Within r2SCAN meta-GGA, a (100)-oriented BeHgS₂ surface in Pmn2₁, no. 31 (5.5 Å thin film) is found to have a conduction band minimum below the vacuum level of 4.03 eV.
Experimentally, Cs2O (R-3m) has an electron affinity of 0.6 eV. The (11-20) surface of anti-CdCl2-type Cs2O in R-3m (10.3 Å film) was studied in DFT (PBEsol), where its conduction band minimum below the vacuum level equals 1.44 eV.
Within HSE06 hybrid DFT, a (10-10)-oriented TlBr surface in P6₃/mmc, no. 194 (11.6 Å thin film) is found to have a conduction band minimum below the vacuum level of 2.19 eV.
Within HSE06 hybrid DFT, the (110) surface of Bi2OSF2 in Pmc21 (6.9 Å film) is found to have a conduction band minimum below the vacuum level of 3.61 eV.
a (001)-oriented FrRb₂TaTe₄ surface in I-42m, no. 121 (9.2 Å thin film) was studied in DFT (PBEsol), where its conduction band minimum below the vacuum level equals 3.37 eV.
Within r2SCAN meta-GGA, a (001)-oriented VTaO₄ surface in P2₁/c, no. 14 (7.5 Å thin film) is found to have a conduction band minimum below the vacuum level of 4.43 eV.
Cl_S (site 1 of 2) in a sheet of TiS₂I₂ (1 out of 12) was studied in optPBE-vdW (remark: doubtful), where its conduction band minimum below the vacuum level equals 5.37 eV.
a (001)-oriented CsBeF₃ surface in P2₁2₁2₁, no. 19 (12.9 Å thin film) was studied in r2SCAN meta-GGA, where its conduction band minimum below the vacuum level equals 0.31 eV.
Measurements on Cr2O3 (R-3c) find an electron affinity of 3.93 eV. a (010)-oriented Cr₂O₃ surface in Immm, no. 71 (3.9 Å thin film) was studied in PBEsol+U (remark: not the ground state), where its conduction band minimum below the vacuum level equals 3.86 eV.
Within DFT (PBEsol), a (100)-oriented CaWO₄ surface in I4₁/amd, no. 141 (7.4 Å thin film) is found to have a conduction band minimum below the vacuum level of 3.09 eV.
a (010)-oriented MgCdSe₂ surface in Cm, no. 8 (4.3 Å thin film) was studied in HISS+SOC, where its conduction band minimum below the vacuum level equals 3.29 eV.
a (101)-oriented Zr₂N₂O surface in I4/mmm, no. 139 (11.3 Å thin film) was studied in vdW-DF2, where its conduction band minimum below the vacuum level equals 3.17 eV.
Within r2SCAN+SOC, a (010)-oriented CsZnAs surface in C2/m, no. 12 (10.4 Å thin film) is found to have a conduction band minimum below the vacuum level of 2.04 eV.
Within HISS+SOC, a (11-20)-oriented KBiSeTe surface in R3m, no. 160 (4.4 Å thin film) is found to have a conduction band minimum below the vacuum level of 2.93 eV.
Within r2SCAN meta-GGA, a (001)-oriented LiO surface in Pnma, no. 62 (9.2 Å thin film) is found to have a conduction band minimum below the vacuum level of 2.00 eV.
Within DFT-LDA, a (100)-oriented Ga₅NAs₄ surface in Imm2, no. 44 (3.8 Å thin film) is found to have a conduction band minimum below the vacuum level of 3.73 eV.